Simulation summary

We ran r2SCAN+D3(BJ) on monoclinic Hf$_{2}$TiS$_{5}$Se (Cm) (+4.5% [100] uniaxial strain, lateral dimensions fixed) and found that its lowest optical phonon at the zone centre (negative if imaginary) is -47.58 cm⁻¹.

When orthorhombic HfTiPt$_{2}$W$_{2}$ (Imm2) is calculated with TASK, the density of states within about 0.2 eV of the Fermi level is 0.875 states/eV per atom.

When hexagonal Ba$_{2}$Zn$_{2}$Sb$_{2}$O (P6$_{3}$/mmc) is calculated with PET-OMAD-S (machine-learned potential), the lowest optical phonon at the zone centre (negative if imaginary) is 35.56 cm⁻¹, the mean lattice thermal conductivity at 300 K is 2.498 W/(m K), the lattice thermal conductivity across the c axis at 300 K is 2.575 W/(m K), the lattice thermal conductivity along the c axis at 300 K is 2.344 W/(m K) and the mean lattice thermal conductivity at 300 K with a single isotope of each element is 2.518 W/(m K).

When Ti6BP2 (P-62m) is calculated with DFT (PBEsol), the lowest optical phonon at the zone centre (negative if imaginary) is 214.1 cm⁻¹, the resistivity from phonons at 300 K (in the basal plane) is 62.35 μΩ cm, the resistivity from phonons at 300 K (along c) is 10.29 μΩ cm, the electron-phonon coupling constant λ is 0.111 and the electrons' mean free path at 300 K is 13.11 nm.

When ZnHgTi2O6 (R3) (+2.4% uniaxial strain along [0001]) is calculated with HSEsol, the calculated smallest direct gap is 3.874 eV.

When Rb2Ag2TiSe4 (C222) (on the lattice of K2Ag2TiSe4) is calculated with r2SCAN meta-GGA, the lowest optical phonon at the zone centre (negative if imaginary) is 31.43 cm⁻¹, the mean electronic relative permittivity is 5.152 and the long-wavelength refractive index (mean over directions) is 2.270.

We ran DFT-LDA on cubic V$_{3}$Si (-3% [110] uniaxial strain) and found that its density of states within about 0.2 eV of the Fermi level is 1.268 states/eV per atom, its energy relative to the unstrained cell is 2.670 meV/atom and its uniaxial stress, positive in tension is -4.902 GPa.

We ran DFT (PBEsol) on cubic MgZrIrAl (F$\bar{4}$3m) and found that its bulk modulus is 150 GPa.